Calculated properties

r²SCAN gives an O atom (bonded to 2 Ga and 2 Zn; 2.78 Å from the defect) at interstitial H (charge +1; as a hydroxyl; nearest metals Zn at 2.3 Å, Ga at 2.3 Å, Zn at 2.8 Å, Ga at 2.9 Å and Ga at 3.0 Å) in amorphous In-Ga-Zn-O (In:Ga:Zn = 1:3:2) (remark: such values missed their lab check; a learned potential made the glass; includes a lasting rearrangement of the glass) a ¹⁷O NMR quadrupolar coupling parameter C_Q of -2.07 MHz and an asymmetry parameter of the nuclear quadrupole interaction of 0.54. r²SCAN gives an O atom (bonded to 2 Ga and 1 Zn; 3.69 Å from the defect) at an O vacancy holding two H (charge +2; as one H on metal and a hydroxyl; the missing O was bonded to 1 In, 1 Ga and 1 Zn; nearest metals Ga at 2.0 Å, In at 2.2 Å, Zn at 2.2 Å, Ga at 3.2 Å and Ga at 3.8 Å) in amorphous In-Ga-Zn-O (In:Ga:Zn = 1:4:1) (remark: such values missed their lab check; a learned potential made the glass) a ¹⁷O NMR quadrupolar coupling parameter C_Q of 4.43 MHz and an asymmetry parameter of the nuclear quadrupole interaction of 0.87. LAK on r²SCAN geometries predicts that an O atom (bonded to 1 Ga and 3 Zn; 3.28 Å from the defect) at an O vacancy (charge +2; the missing O was bonded to 1 Ga and 3 Zn; nearest metals Ga at 2.1 Å, Zn at 2.3 Å, Zn at 2.4 Å, Zn at 2.5 Å and Zn at 3.2 Å) in a-Ga-Zn-O (cation ratio Ga:Zn = 1:2) (remark: such values missed their lab check; a learned potential made the glass) has a ¹⁷O NMR quadrupolar coupling parameter C_Q of -3.51 MHz. r²SCAN predicts that an O atom (of a hydroxyl; neighbours Zn at 1.98 Å (which has 4 O), In at 2.31 Å (5 O), In at 2.49 Å (5 O); H at 0.978 Å; 0.98 Å from the defect) at interstitial H (charge -1; as a hydroxyl; nearest metals Zn at 2.4 Å, In at 2.5 Å, Zn at 2.7 Å, In at 2.9 Å and In at 3.0 Å) in amorphous In-Ga-Zn-O (In:Ga:Zn = 2:1:2) (remark: such values missed their lab check; a learned potential made the glass; it may ionize in a larger cell; metals trap two of the electrons, and in HSE06 such forms are almost never as stable as charge +1) has a ¹⁷O NMR quadrupolar coupling parameter C_Q of -5.24 MHz and an asymmetry parameter of the nuclear quadrupole interaction of 0.20.